cubic BN, C(N)-V(N) associate, charge +1, spin 1/2, about Cs symmetry, nucleus: B with 3 N at 1.48 to 1.49 Å, 2.92 Å from the atom with the most spin, mean of 2 alike by r²SCAN on HSE06 geometries (remark: in a test radical the isotropic part was over 25% off the all-electron value) => isotropic ¹¹B hyperfine coupling constant 26.2 MHz, dipolar hyperfine coupling T of ¹¹B (A∥ = a_iso + 2T) 10.6 MHz